Simulation summary

(001)-oriented silicon (2×1 surface, bare apart from the active site), band of the antisymmetric Si-H stretch of SiH2 bonded to Ge and Si (one mode per cell) at the reacting site before the step SiH2* → SiH* + H* (bridging neighbouring atoms of two dimers in one row (Si and Ge)), 2.4 nm² cell
functional: r2SCAN+rVV10
harmonic wavenumber: 2179 cm-1
anharmonic wavenumber (Morse estimate): 2098 cm-1
harmonic wavenumber with D in place of H: 1575 cm-1